DFT results

crystal; symmetry; observed; method; result
Sc2Cu3LaO6; P-62m; -; DFT (r2SCAN); "density 5.10 g/cm³; cohesive energy of the solid 5.92 eV/atom"
Zn2CdYP3; Cmc21; -; DFT (PBEsol); "density 5.07 g/cm³; decomposition energy (negative if stable) 19 meV atom⁻¹"
ZnMgLi5As3; P3m1; -; DFT (r2SCAN); "density 3.46 g/cm³; cohesive energy of the solid 2.73 eV/atom"
VAlO4; C2221; -; r²SCAN+U; "density 1.94 g/cm³; decomposition energy (negative if stable) 40 meV atom⁻¹"
K2Nb2O5; P4/mmm; -; DFT (r2SCAN); "density 4.40 g/cm³; decomposition energy (negative if stable) 158 meV atom⁻¹; cohesive energy of the solid 5.62 eV/atom; DOS at E_F 0.27 per eV per atom"
Ti4Zn2N; Fd-3m; -; DFT (r2SCAN); "density 5.79 g/cm³; decomposition energy (negative if stable) 83 meV atom⁻¹; cohesive energy of the solid 4.49 eV/atom; DOS at E_F 0.69 per eV per atom"
Al2CuCo4Nb5Ge3; I-4m2; -; DFT (r2SCAN); "density 7.38 g/cm³; decomposition energy (negative if stable) 109 meV atom⁻¹; cohesive energy of the solid 5.30 eV/atom"
Nb2Fe2Pb3BaO12; Aem2; -; r²SCAN+U; "density 7.84 g/cm³; decomposition energy (negative if stable) 15 meV atom⁻¹"
SiC; P6cc; "SiC (phase not stated): cohesive energy 6.34 eV per atom; SiC (α, P63mc): density 3.2 g/cm³ (ceramic, sintered)"; DFT (r2SCAN); "density 2.61 g/cm³; decomposition energy (negative if stable) 272 meV atom⁻¹; cohesive energy of the solid 6.17 eV/atom"
AlSi4C4N; R3m; -; DFT (r2SCAN); "density 3.23 g/cm³; decomposition energy (negative if stable) 25 meV atom⁻¹; cohesive energy of the solid 6.29 eV/atom"
MgCa2SrTe4; R-3m; -; DFT (r2SCAN); "density 4.54 g/cm³; decomposition energy (negative if stable) 43 meV atom⁻¹; cohesive energy of the solid 3.79 eV/atom"
rock-salt HgSe; Fm-3m; HgSe (F-43m): density 8.25 g/cm³ (300 K), cohesive energy 80 kcal/mol, or 1.73 eV per atom; DFT (r2SCAN); "density 9.84 g/cm³; cohesive energy of the solid 1.61 eV/atom; DOS at E_F 0.589 per eV per atom"
ZrMg; Pm-3m; -; DFT (r2SCAN); "density 4.39 g/cm³; cohesive energy of the solid 3.62 eV/atom; DOS at E_F 0.481 per eV per atom"
Ac2O2Te5; Cmcm; -; rev-vdW-DF2; "density 7.13 g/cm³; decomposition energy (negative if stable) 101 meV atom⁻¹; DOS at E_F 0.31 per eV per atom"
Pb4NiK; I4/mcm; -; DFT (r2SCAN); "density 8.27 g/cm³; cohesive energy of the solid 2.87 eV/atom; DOS at E_F 0.615 per eV per atom"
Si-I; -; density 2.33 g/cm³ (bulk), cohesive energy 4.62 eV per atom; DFT (r2SCAN); "density 2.32 g/cm³; decomposition energy (negative if stable) -1 meV atom⁻¹; cohesive energy of the solid 4.67 eV/atom"